Simulation summary

AgScS2 in P-3m1 by PET-OMAD-S (machine-learned potential) -> bulk modulus 83 GPa